First-principles data

| compound | symmetry | case | theory | remark | result |
|---|---|---|---|---|---|
| SrMg2PAs | P3m1 | on the lattice of CaMg2PAs | G0W0+BSE | - | binding energy of the lowest direct exciton 0.218 eV; refractive index at 589 nm with excitons 3.096 |
| BeCdZn2Te4 | R3m | - | r²SCAN | without LO-TO splitting | highest zone-center phonon 465 cm⁻¹ |